CaNi4P3 [P4/mmm, #123] was studied in DFT (r2SCAN), where its total magnetic moment per atom equals 0.00 μB per atom. Within DFT (r2SCAN), Sc7In3N2 [Cmmm] is found to have an E_f of -1.12 eV atom⁻¹. Rb2Ge2Se5 [C2/c, #15] was studied in r²SCAN+rVV10, where its E_f equals -0.81 eV atom⁻¹. Within DFT (r2SCAN), VAs2 [C2/m] is found to have a cell volume per atom of 16.0 Å³ per atom.